Computed values

GGA-PBEsol run on hexagonal Ti2ZrC in P6_3/mmc, no. 194 finished: D_calc = 5.453 g/cm3, average distance from each atom to its closest neighbor = 2.333 Å, unit-cell parameter a = 3.033 Å, length of lattice vector c = 15.21 Å, mean distance d_avg of the 12 nearest atoms from the Zr site = 3.102 Å
r²SCAN run on trigonal Fe2Al2Si in P-3m1, no. 164 finished: D_calc = 4.978 g/cm3, average distance from each atom to its closest neighbor = 2.371 Å, unit-cell parameter a = 3.896 Å, length of lattice vector c = 4.917 Å, mean distance d_avg of the 11 nearest atoms from the Fe site = 2.478 Å